formula	symmetry	system	method	remark	isotropic part of the nitrogen-14 hyperfine tensor [MHz]	dipolar hyperfine coupling T of ¹⁴N (A∥ = A_iso + 2T) [MHz]
wurtzite GaN	P63mc	Fe on Ga's site next to Ge on Ga's site, charge +1, spin 5/2, about Cs symmetry, nucleus: N with 3 Ga at 1.94 to 1.95 Å and 1 Fe at 1.95 Å, 1.95 Å from the atom with the most spin, mean of 2 alike	r2SCAN on HSE06 geometries	in a test radical the isotropic part was over 25% off the all-electron value	6.11	1.06